Ga<sub>2</sub>AlP<sub>2</sub>As (P3m1, no. 156), neutral interstitial gallium (Ga<sub>i</sub>), 24-atom simulation cell, with respect to the elemental phases
functional: DFT-r2SCAN
remark: doubtful: it includes the strain energy of another functional's geometry
formation energy E<sub>f</sub>: 3.5 eV

Cd<sub>5</sub>S<sub>3</sub>Se<sub>2</sub> (Cm, no. 8), neutral missing cadmium atom (V<sub>Cd</sub>) (site 1 of 5), 30-atom simulation cell, with respect to the elemental phases
functional: PBEsol+D3(BJ)
remark: doubtful: it includes the strain energy of another functional's geometry
formation energy E<sub>f</sub>: 4.1 eV

CuPt-ordered Ga<sub>2</sub>PAs, neutral antisite gallium on the arsenic sublattice (Ga<sub>As</sub>), 28-atom simulation cell, with respect to the elemental phases
functional: DFT-PBEsol
formation energy E<sub>f</sub>: 2.2 eV

Ba<sub>2</sub>NbTiO<sub>6</sub> (P4/mmm, no. 123), neutral missing barium atom (V<sub>Ba</sub>), 30-atom simulation cell, with respect to the elemental phases
functional: vdW-DF-cx
remark: doubtful: it includes the strain energy of another functional's geometry
formation energy E<sub>f</sub>: 5.0 eV

L12 TaCo3 (Pm-3m), neutral Co-on-Ta antisite, 32-atom cell, Co-rich
functional: PET-OMat-S (machine-learned potential)
formation energy E<sub>f</sub>: 1.1 eV

Ca3Sr (Pm-3m), neutral C interstitial, 32-atom cell, Sr-rich
functional: SevenNet-0 (machine-learned potential)
formation energy E<sub>f</sub>: 0.5 eV

InGa<sub>2</sub>P<sub>3</sub> (P2<sub>1</sub>, no. 4), neutral missing indium atom (V<sub>In</sub>), 24-atom simulation cell, with respect to the elemental phases
functional: PET-OMat-S (machine-learned potential)
formation energy E<sub>f</sub>: 3.8 eV

rhombohedral AlF<sub>3</sub>, neutral missing fluorine atom (V<sub>F</sub>), 32-site supercell, μ_Al at the Al-rich limit
functional: PET-OMat-S (machine-learned potential)
formation energy E<sub>f</sub>: 2.1 eV

SnGe<sub>7</sub> (P-43m, no. 215), neutral missing germanium atom (V<sub>Ge</sub>) (next to 4 Ge), 32-site supercell, μ_Ge at the Ge-rich limit
functional: RPBE
formation energy E<sub>f</sub>: 2.2 eV

TaW<sub>2</sub>N<sub>3</sub> (P-6m2, no. 187), neutral missing nitrogen atom (V<sub>N</sub>) (next to 6 W), 24-atom simulation cell, with respect to the elemental phases
functional: WC
remark: doubtful: it includes the strain energy of another functional's geometry
formation energy E<sub>f</sub>: 0.1 eV

Hf<sub>8</sub>C<sub>5</sub> (R-3m, no. 166), neutral missing carbon atom (V<sub>C</sub>) (site 3 of 3), 26-site supercell, μ_C at the C-rich limit
functional: PET-OMat-S (machine-learned potential)
formation energy E<sub>f</sub>: 2.2 eV

InGa<sub>2</sub>AlSb<sub>4</sub> (Pmm2, no. 25), neutral antisite gallium on the antimony sublattice (Ga<sub>Sb</sub>) (next to 2 Al and 2 Ga), -1.6% equibiaxial strain parallel to (001) ({001} of the underlying tetragonal lattice), 32-atom simulation cell, pure elements as reservoirs
functional: DFT-PBE
remark: doubtful: it includes the strain energy of another functional's geometry
formation energy E<sub>f</sub>: 1.3 eV

SnPbSeTe (P4/nmm, no. 129), neutral copper interstitial defect (Cu<sub>i</sub>), 32-atom simulation cell, with respect to the elemental phases
functional: MACE-MPA-0 (machine-learned potential)
remark: doubtful: it includes the strain energy of another functional's geometry
formation energy E<sub>f</sub>: 0.8 eV

SiCO4 (P2), neutral O vacancy (site 2 of 6), 36-atom cell, from the pure elements
functional: DFT-PBEsol
formation energy E<sub>f</sub>: 4.5 eV

kyanite (Al2SiO5) (P-1), neutral Si vacancy (site 1 of 2), 32-atom cell, from the pure elements
functional: AM05
remark: doubtful: it includes the strain energy of another functional's geometry
formation energy E<sub>f</sub>: 15.2 eV

MgZn2O3 (Cmc21), neutral O vacancy (site 3 of 3), 24-atom cell, from the pure elements
functional: MACE-MPA-0+D3(BJ) (machine-learned potential)
formation energy E<sub>f</sub>: 5.4 eV